| formula | symmetry | system | method | result |
|---|---|---|---|---|
| Tl$_2$SeCl$_6$ | Fm-3m | temperature: 600, doping: 21 | r2SCAN's bands with HSE06's correction to the gap (with spin-orbit coupling) | calculated E$_g$ with SOC (negative values indicate band overlap) 3.03 eV |
| cubic antiperovskite Mg$_3$SbN | - | - | DFT (r2SCAN) | static relative permittivity 25.0 |